{"compound": "Cu3NbTe4 (copper niobium telluride)", "space_group": "#156", "method": "r²SCAN+rVV10", "enthalpy of formation [eV per atom]": -0.09}
{"compound": "Y5B", "space_group": "Pmmn", "method": "r²SCAN", "enthalpy of formation [eV per atom]": -0.14}
{"compound": "NaSrGeNbO6", "space_group": "#146", "method": "r²SCAN", "enthalpy of formation [eV per atom]": -2.61}
{"compound": "ScInN", "space_group": "P4/nmm", "method": "r²SCAN", "enthalpy of formation [eV per atom]": -1.23}
{"compound": "Lu2CuFeO5 (lutetium copper iron oxide)", "space_group": "#31", "method": "r²SCAN+U", "enthalpy of formation [eV per atom]": -2.75}
{"compound": "BaZnO (barium zinc oxide)", "space_group": "#123", "method": "r²SCAN", "enthalpy of formation [eV per atom]": -1.74}
{"compound": "Au7Sn2C (gold tin carbide)", "space_group": "#64", "method": "r²SCAN", "enthalpy of formation [eV per atom]": 0.04}
{"compound": "NiPd6Cu7 intermetallic", "space_group": "#148", "method": "r²SCAN", "enthalpy of formation [eV per atom]": -0.08}
{"compound": "Ag3PtSbTe4", "space_group": "P21/c", "method": "r²SCAN+rVV10", "enthalpy of formation [eV per atom]": -0.18}
{"compound": "HfTiSbSe6", "space_group": "#12", "method": "r²SCAN+rVV10", "enthalpy of formation [eV per atom]": -0.99}
{"compound": "Cu4HgS3 (copper mercury sulfide)", "space_group": "#38", "method": "HSEsol", "enthalpy of formation [eV per atom]": -0.25}
{"compound": "Y4AgGa3 intermetallic", "space_group": "#44", "method": "r²SCAN", "enthalpy of formation [eV per atom]": -0.63}
{"compound": "K2CoO3 (potassium cobalt oxide)", "space_group": "#11", "method": "r²SCAN", "enthalpy of formation [eV per atom]": -1.48}
{"compound": "LiCaP", "space_group": "P-62m", "method": "r²SCAN", "enthalpy of formation [eV per atom]": -1.19}
{"compound": "Ga2O (gallium oxide)", "space_group": "#2", "method": "r²SCAN", "enthalpy of formation [eV per atom]": -1.13, "experiment": "Ga2O (phase not stated): formation enthalpy = -347.5 kJ/mol (298 K)"}
{"compound": "TiMnGe (titanium manganese germanide)", "space_group": "#189", "method": "r²SCAN", "enthalpy of formation [eV per atom]": -0.58}
{"compound": "K2CuCo2(SH)S3", "space_group": "#39", "method": "r²SCAN", "enthalpy of formation [eV per atom]": -0.70}
{"compound": "VCoRhSn intermetallic", "space_group": "#216", "method": "r²SCAN", "enthalpy of formation [eV per atom]": -0.26}
{"compound": "AuSiNS", "space_group": "#14", "method": "r²SCAN+rVV10", "enthalpy of formation [eV per atom]": -0.60}
{"compound": "K8MnGa7O16(OH)4", "space_group": "P1", "method": "r²SCAN", "enthalpy of formation [eV per atom]": -1.81}
{"compound": "Na2MnN2 (sodium manganese nitride)", "space_group": "#72", "method": "PBEsol", "enthalpy of formation [eV per atom]": -0.33}
{"compound": "Mo12Mn12C5", "space_group": "F-43m", "method": "r²SCAN", "enthalpy of formation [eV per atom]": -0.01}
{"compound": "BiTiOsO6 (bismuth titanium osmium oxide)", "space_group": "#4", "method": "HSE06", "enthalpy of formation [eV per atom]": -1.70}
{"compound": "Ir2O3 (iridium oxide)", "space_group": "#6", "method": "r²SCAN", "enthalpy of formation [eV per atom]": -0.78}
{"compound": "Ag12GaI4 (silver gallium iodide)", "space_group": "#21", "system": "NM calculation", "method": "r²SCAN+rVV10", "enthalpy of formation [eV per atom]": -0.02}
{"compound": "CaCuO2", "space_group": "Cmcm", "method": "r²SCAN+U", "enthalpy of formation [eV per atom]": -2.05}
{"compound": "BaTeO3", "space_group": "#11", "method": "HSE06", "enthalpy of formation [eV per atom]": -1.95}
{"compound": "Ba2CuZrN3 (barium copper zirconium nitride)", "space_group": "#63", "method": "r²SCAN", "enthalpy of formation [eV per atom]": -0.97}
{"compound": "SrHo2O4 (strontium holmium oxide)", "space_group": "#62", "method": "r²SCAN+rVV10", "enthalpy of formation [eV per atom]": -3.75}
{"compound": "OsSe6 (osmium selenide)", "space_group": "#164", "method": "r²SCAN+rVV10", "enthalpy of formation [eV per atom]": 0.16}
{"compound": "zinc-blende SnC", "method": "r²SCAN", "enthalpy of formation [eV per atom]": 0.75}
{"compound": "SnMoN2 (tin molybdenum nitride)", "space_group": "#194", "method": "r²SCAN+rVV10", "enthalpy of formation [eV per atom]": -0.32}